Simulation summary

formula & case & theory & remark & log10 of the uptake rate on Ru(0001) over that on chlorinated cristobalite (150 °C) & log10 of the uptake rate on Ru(0001) over that on chlorinated cristobalite (250 °C) & log10 of the uptake rate on Ru(0001) over that on chlorinated cristobalite (350 °C) \\
\hline
bare Ru(0001) versus α-cristobalite SiO2(101) with 4.9 Cl per nm² & initial uptake of tricarbonyl(trimethylenemethane)ruthenium after the inhibitor aniline (100 Pa; a full layer wherever it stays), precursor at 10 Pa & transition-state theory on optB88-vdW//r2SCAN+rVV10 (no better than guessing on published processes) & r2SCAN+rVV10 missed its lab check on sticking probabilities; first steps on ideal surfaces, not a film's selectivity; this approach missed its lab check on selectivity; uptake on Ru(0001) may be too high & 17.6 & 14.8 & 12.9 \\